Cu5Te2Se2 [No. 12] was studied in r²SCAN, where its shortest Cu–Se bond length equals 2.36 Å and its shortest Cu–Te bond length equals 2.58 Å.
Within r²SCAN, Ca8Ag2Ga [No. 12] is found to have a shortest Ca–Ag bond length of 3.03 Å and a shortest Ca–Ga bond length of 3.18 Å.
Within r2SCAN+rVV10, LaIn2AlS6 [C2/c] is found to have a shortest Al–S bond length of 2.22 Å, a shortest In–S bond length of 2.43 Å and a shortest La–S bond length of 2.89 Å.
Sc6As3SeS2 [No. 12] was studied in r²SCAN, where its shortest Sc–As bond length equals 2.65 Å, its shortest Sc–S bond length equals 2.67 Å and its shortest Sc–Se bond length equals 2.75 Å.
Within r²SCAN, Mn2Ni9Te [No. 123] is found to have a shortest Mn–Ni bond length of 2.49 Å, a first-neighbor distance r(Ni–Ni) of 2.50 Å and a shortest Ni–Te bond length of 2.55 Å.
Sr2Ir4SnGe3 [No. 115] was studied in r²SCAN, where its shortest Ir–Ge bond length equals 2.51 Å, its shortest Ir–Sn bond length equals 2.60 Å and its shortest Sr–Ir bond length equals 3.30 Å.
CuC10N2H8Cl4 [No. 2] was studied in r2SCAN+rVV10, where its shortest H–C bond length equals 1.08 Å, its shortest N–C bond length equals 1.34 Å, its first-neighbor distance r(C–C) equals 1.38 Å, its shortest C–Cl bond length equals 1.73 Å, its shortest N–Cu bond length equals 2.00 Å and its shortest Cu–Cl bond length equals 2.30 Å.
NaTlHgF6 [No. 102] was studied in r²SCAN, where its shortest Tl–F bond length equals 2.17 Å, its shortest Na–F bond length equals 2.25 Å and its shortest Hg–F bond length equals 2.27 Å.